Simulation summary

Calculations on ordered Mg0.25Zn0.75O in P63mc, no. 186 (temperature: 300) with DFT-HSE06 yield a κph at 300 K along the most thermally conductive direction, from the BTE at the HSE06 level of 36.36 W/m·K, a mean lattice contribution to the thermal conductivity at 300 K with all elements monoisotopic (Boltzmann equation, HSE06) of 36.07 W/m·K, a relative contribution of four-phonon processes to the scattering of heat-carrying modes at 300 K, from the Boltzmann transport equation with HSE06 of 7.4 %, a κ-weighted median phonon MFP (HSE06, BTE, 300 K) of 212.9 nm, an a-axis lattice thermal conductivity at 300 K (BTE, HSE06) of 32.37 W/m·K and a lattice thermal conductivity along the b axis at 300 K from the Boltzmann transport equation with HSE06 of 32.37 W/m·K.